DFT results

harmonic transition-state theory on rev-vdW-DF2 run on (CH3)3CNH2(ads) → CH3C(CH2)(CH3)NH2(ads) + H(ads) on Mo(110) at a N(CH3)2 precoverage of 3.6 nm⁻², slab area 1.12 × 10⁻¹⁴ cm² per cell (remark: this method missed its lab check on clean surfaces' barriers; the layer rearranges into a higher form than its reference, and a lower one may exist; may be too fast, as any rise to the separated fragments isn't counted) finished: log10 of the forward rate constant in s⁻¹ at 200 °C = 5.5, log10 of the forward rate constant in s⁻¹ at 300 °C = 6.7, log10 of the forward rate constant in s⁻¹ at 400 °C = 7.6, log10 of the reactive sticking probability at 300 °C, assuming no blocking by the layer = -10.0